DFT-r2SCAN gives AgCdInSe3 [Cm] a formation enthalpy of -0.60 eV/atom.
HSE06+BSE predicts that Ca2HgF6 [Immm] ((001) plane strained biaxially by +2.4%) has a lowest direct exciton binding energy of 1.699 eV and a n_BSE(589 nm) of 1.658.
DFT-HSE06 predicts that K2Sr2AsP [P-4m2] (at the lattice parameters of K2Ba2AsP) has a calculated E_gap of 1.54 eV.
DFT-PBEsol gives Rh7Al [Fm-3m] a lowest ω_opt(Γ) (< 0 if imaginary) of 123.5 cm⁻¹.
DFT-PBEsol predicts that ordered AlTe0.5S0.5 [R3m] has a formation enthalpy of -0.34 eV/atom.
r2SCAN+D3(BJ) gives W3MoS5Se3 [P3m1] (-0.8% uniaxial strain along [11-20]) an average volume per atom of 18.8 Å³ per atom.
DFT-r2SCAN predicts that yttrium oxyorthogermanate (Y2GeO5) [Cmc21] has a CBM effective mass of 0.56 m_0.
LAK gives MoMnFeAl [P4mm] ((100) plane strained biaxially by +2.4%) a density of states within about 0.2 eV of the Fermi energy of 0.333 states/eV per atom, a mean Fermi speed of 2.819 10⁵ m/s, an elastic strain energy of 19.93 meV atom⁻¹ and a mean in-plane normal stress in the tension-positive convention of 9.747 GPa.
DFT (LDA) gives ZrTa2GaC2 [P63mc] a density of states within about 0.4 eV of the Fermi energy of 0.314 states/eV per atom.
DFT-PBEsol predicts that Ba2P [I4/mmm] (remark: doubtful) has a unit cell dimension a of 4.816 Å.
DFT-PBEsol gives ordered AlP0.875As0.125 [F-43m] a lowest ω_opt(Γ) (< 0 if imaginary) of 86.26 cm⁻¹ and a birefringence (n_e − n_o) of 0.000.
As measured, MgSe (zincblende, F-43m) at ambient pressure has a band gap of 4.0 eV. DFT-r2SCAN gives B3 magnesium selenide (at p = 1.5 GPa) a calculated smallest direct gap of 3.473 eV.